Calculated properties

hybrid DFT (HSE06) gives a V_O–Cl pair near the orthorhombic HfO2(100)/amorphous SiO2 heterointerface (in orthorhombic HfO2, 0.7 Å from interface 1) (remark: one site in one model; this method missed its lab check) a transition level above valence band of orthorhombic HfO2 (+1/-1) of 5.51 eV.